| formula | space group | method | energy below which phonons contribute half of the electrical resistivity at 77 K [meV] |
|---|---|---|---|
| Pt4Si | P4/nmm | r2SCAN | 11 |
| BiLaS | P4/nmm | r2SCAN | 12 |
| PPd$_{5}$Sn | P4/mmm | r2SCAN | 9.7 |
| GePt$_{2}$ | I4/mmm | r2SCAN | 7.3 |